DFT results

With r²SCAN+rVV10, we obtain for polar o-ZrO2 co-doped on the cation sublattice with La (6.25%) and Nb (6.25%) (fully relaxed (zero stress), one Zr28La2Nb2O64 SQS realization, single ferroelectric domain, Voigt axes 1 ∥ long lattice vector and 3 ∥ P counted from fluorite) (remark: not checked against measurements) an elastic constant C44 of 82 GPa, an elastic constant C55 of 79 GPa and an elastic constant C66 of 114 GPa.
With PBE0-D3(BJ), we obtain for the gas-phase reaction HfCp2Me2 + NH3 → HfCpMe2(NH2) + CpH (remark: not checked against measurements; the barrier from the reactants' complex may be much higher) an activation enthalpy at 298 K (one step, from separated reactants) of 128.4 kJ/mol and an activation entropy at 298 K and 1 bar (one step, from separated reactants) of -140 J/(mol K).
With r²SCAN+rVV10, we obtain for a NbN(110)/FE-Hf0.5Zr0.5O2(001) (Pca2_1)/NbN(110) junction at zero bias (short circuit) (cation-ordered monodomain film of 8 cation layers, rocksalt NbN electrodes strained to the film lattice, sharp interfaces, P relative to cubic fluorite) (remark: not checked against measurements) an out-of-plane zero-field polarization of the structure in the film's middle (counted from cubic fluorite) of 36.7 μC/cm², an electric displacement field in the film's middle of 33.2 μC/cm², an out-of-plane strain in the film's middle (relative to the bulk at the same in-plane lattice) of 0.6 % and a mean out-of-plane polar cation-anion offset in the bulk of 0.29 Å.
Calculations on the reaction dmap* + N2H4* → Hdmap* + NH2NH* on Ni(111) (Hdmap: 1-dimethylamino-2-propanol, dmap: 1-dimethylamino-2-propoxide) with harmonic transition-state theory on optB88-vdW//rev-vdW-DF2 (remark: the same calculation in rev-vdW-DF2 missed its lab check on barriers; the saddle is only one stage's, and another may be higher; DFT didn't follow the whole path) yield a log10 of the forward rate constant in s⁻¹ (200 °C, per site at unit coverages) of 6.4, a log10 of the forward rate constant in s⁻¹ (300 °C, per site at unit coverages) of 7.6, a log10 of the forward rate constant in s⁻¹ (400 °C, per site at unit coverages) of 8.4 and a log10 of the backward rate constant in s⁻¹ (300 °C, per site at unit coverages) of 9.5.
With RPBE on r²SCAN geometries, we obtain for Cu replacing Nb at the coherent twin interface with (112) twin plane in Nb (Im-3m) (with an in-plane translation away from the ideal structure) (remark: not checked against measurements; the reference site may not be converged) a segregation energy (on the site nearest the fault plane, negative if bound) of -0.089 eV.
Calculations on 1/4 ML Cl on Cu(100) with r²SCAN+rVV10 (remark: the added element's arrangement is assumed) yield a work function of 4.94 eV.
With r²SCAN+rVV10 on rev-vdW-DF2 geometries, we obtain for an ordered monolayer of the thiol C12H10S (R-SH → RS* + ½ H2, R = biphenyl-4-yl) on pristine (111) facet of Ag (areal density 4.63 nm⁻², 2-molecule supercell) (remark: this kind of calculation missed its lab check; without the metal adatoms that real thiolates bind; such changes were mostly too negative) a change in work function on coating of -0.61 eV.
Calculations on the reaction O-H* + (O)2TiCl2* → (O)3TiCl* + HCl (later ligand exchange; following O-H* + TiCl4 → O-TiCl3* + HCl and then O-H* + O-TiCl3* → (O)2TiCl2* + HCl; the grafted Ti is bonded to two O of the surface) on hydroxylated anatase TiO2(001), with 4.7 terminal OH per nm² (1.28 nm² cell) with transition-state theory on HSE06-D3(BJ)//r²SCAN+rVV10 (remark: r2SCAN+rVV10 missed its lab check on barriers; may be largely strain) yield a log10 of the rate constant of crossing the barrier in s⁻¹ (100 °C) of -4.9, a log10 of the rate constant of crossing the barrier in s⁻¹ (200 °C) of -1.5, a log10 of the rate constant of crossing the barrier in s⁻¹ (300 °C) of 0.8 and a log10 of the rate constant of crossing the barrier in s⁻¹ (400 °C) of 2.4.
Calculations on AsOBr⁻ formation by electron attachment to gas-phase AsO2Br with loss of a neutral oxygen atom with ωB97M-V//ωB97X-D3(BJ) (remark: not checked against measurements) yield a thermochemical threshold energy at 0 K of 0.90 eV.
With HSE06 on r²SCAN geometries, we obtain for an O atom (bonded to 2 In and 1 Ga; 3.71 Å from the defect) at an O vacancy (charge 0; the missing O was bonded to 2 In and 1 Ga; nearest metals In at 2.2 Å, In at 2.3 Å, Ga at 2.9 Å, In at 3.0 Å and Zn at 3.4 Å) in amorphous InGaZnO_x (In/Ga/Zn molar ratio 2/3/1) (remark: such values missed their lab check; a learned potential made the glass; it may ionize in a larger cell) a quadrupole coupling C_Q of ¹⁷O of 4.36 MHz.
Calculations on a shorted capacitor of polar (Pca21) ZrO2 (111) between Mo-ended MoN(0001) electrodes (6 cation planes thick, NiAs-type MoN strained to fit the film, abrupt single-domain model, polarization counted from cubic fluorite) with r²SCAN+rVV10 (remark: the same calculation in HSE06 missed its lab check; the film became distorted at an interface) yield an electron barrier (interface that the polarization points away from) of 1.26 eV, an electron barrier (interface that the polarization points toward) of 1.05 eV, a hole barrier (interface that the polarization points away from) of 3.13 eV and a hole barrier (interface that the polarization points toward) of 3.34 eV.
Calculations on C-for-N substitution in a monoclinic HfO2(010) stack with TiN(001) electrodes on both sides (interface 1, first electrode layer from the oxide, 5 titanium neighbours, N = 9.4×10¹³ cm⁻²) with HSE06 (remark: one site in one model; only its sign was checked against measurements) yield a shift of the electron barrier (positive if the effective work function rises) of 0.01 eV.
With DD-PBE0 on HSE06 geometries, we obtain for the (F_O + V_O) complex in baddeleyite-type HfO2 (charge 0, spin 1/2, on the O site with 4 Hf at a mean 2.20 Å and the O site with 3 Hf at a mean 2.08 Å, about C1 symmetry, nucleus: Hf with 5 O at 2.09 to 2.22 Å and 1 F at 2.21 Å, with the most spin) a net spin on the atom (in its Voronoi cell) of 0.340 electrons.
With r2SCAN, we obtain for an In atom (bonded to 6 O at 2.12 to 2.25 Å) in amorphous InGaZnO_x (In/Ga/Zn molar ratio 4/1/1) (defect-free quenched configuration #4) (remark: such values missed their lab check, which had only other elements; a learned potential made the glass) a quadrupole coupling C_Q of ¹¹⁵In of 108 MHz and a field-gradient asymmetry η of 0.51.
Calculations on a single Ir adatom at an A step (with a square microfacet), with Zn in every second site of its edge, of Ir(111) with PBEsol (remark: the same calculation in r2SCAN+rVV10 missed its lab check on metal adatoms; the adatom is metastable, as it's lower once it enters or rearranges the surface; the added element's arrangement is assumed) yield an adsorption energy at the step's foot, from the free atom (negative if bound) of -7.677 eV.
With CCSD(T)//ωB97X-D3(BJ), we obtain for the reaction CFClBr(g) → CFBr(g) + Cl(g) (remark: not checked against measurements) a bond dissociation energy at 0 K of 2.49 eV.
With ωB97X-D3(BJ), we obtain for gaseous Hf(CF3)Cl3 (name: trichloro(trifluoromethyl)hafnium) a Hf-C distance of 2.278 Å, a Hf-Cl distance (center to ligand) of 2.309 Å, a smallest C-Hf-Cl angle of 105 degrees, a largest C-Hf-Cl angle of 106 degrees and a Cl-Hf-Cl angle of 113 degrees.
With harmonic transition-state theory on rev-vdW-DF2, we obtain for F atom transfer from adsorbed SiH2F to the Si-terminated CoSi2(111) surface, leaving SiH2* (remark: this method missed its lab check on barriers) a log10 of the forward rate constant in s⁻¹ (200 °C) of 8.2, a log10 of the forward rate constant in s⁻¹ (300 °C) of 8.9, a log10 of the forward rate constant in s⁻¹ (400 °C) of 9.4 and a log10 of the backward rate constant in s⁻¹ (300 °C, per site at unit coverages) of 9.8.
With PBE0-D3(BJ), we obtain for the gas-phase reaction CrO2H2 → CrO2H + H (remark: not checked against measurements) a bond dissociation enthalpy at 298 K of 199.1 kJ/mol and a reaction entropy at 298 K and 1 bar of 124 J/(mol K).
With PBEsol (partly with r²SCAN force constants) + T-matrix and Boltzmann transport, we obtain for the point defect Ba_Si in 3C-CSi (q = +2, S = 4/2, without phonon–carrier scattering, n_def = 1×10²⁰ cm⁻³) (remark: the same calculation in r2SCAN missed its lab check on dopants that give free carriers; the defect's scattering is probably a little low; leaves out scattering by the defect's spin or reorientation; may not be converged in the phonon mesh) a lattice thermal conductivity at 300 K (with only the defect's force-constant change) of 190 W/(m K).
With rev-vdW-DF2, we obtain for CH3NH2 adsorbed on CoSi(100) exposing both Co and Si atoms (remark: this method missed its lab check) an adsorption energy (negative if bound) of -1.45 eV and a formation energy (against CH4(g), NH3(g) and H2(g)) of -0.41 eV.
With r²SCAN+rVV10//rev-vdW-DF2, we obtain for the elementary step CH2CH(CH2)O* + O* → CH2CH(CH)O* + OH* on Mo(111) (remark: the same calculation in rev-vdW-DF2 missed its lab check) an activation barrier from the separately adsorbed reactants of 1.38 eV.
Calculations on B_i migration in MgO (path: the lowest for long-range travel, charge -1) with r2SCAN (remark: the supercell may bias an open shell's anisotropy; not checked against measurements) yield a migration barrier at a hydrostatic volume change of -1.5% of 3.097 eV, a migration barrier at a hydrostatic volume change of +1.5% of 3.023 eV, a migration barrier at -2% biaxial strain in the (001) plane in the most favourable orientation of 2.849 eV, a migration barrier at +2% biaxial strain in the (001) plane in the most favourable orientation of 2.673 eV, a migration barrier at -1% strain under uniaxial stress along [110] in the most favourable orientation of 3.026 eV and a migration barrier at +1% strain under uniaxial stress along [110] in the most favourable orientation of 2.896 eV.
With PBEsol, we obtain for the point defect H_i in InN (q = +1) (remark: from a small supercell, whose images affect the defect strongly; the host's gap nearly or wholly closes in this functional; rough, as an atom is too loosely held to be harmonic) a stretching force constant between H and N (the nearest N) of 31.8 eV/Å², a stretching force constant between H and In (the 3 nearest In) of 2.7 eV/Å² and a stretching force constant between H and N (the 2nd to 3rd nearest N) of -0.2 eV/Å².